Calculated properties

vdW-DF2 predicts that the molybdenum gallium carbide Mo$_2$GaC (No. 160) has a cell volume per atom of 14.3 Å³/atom.